Calculated properties

Formula	System	Functional	Remark	net spin magnetic moment in charge state +1 [μ_B]
C on Si's site with added F near the interface of nitrided SiO2 on the polar faces of 4H-SiC	3.2 Å into the 4H-SiC from interface 1, the Si face, (0001), of 4H-SiC against nitrided SiO2	HSE06 hybrid DFT	one site in one model; the passivant doesn't stay bonded at the defect	0.00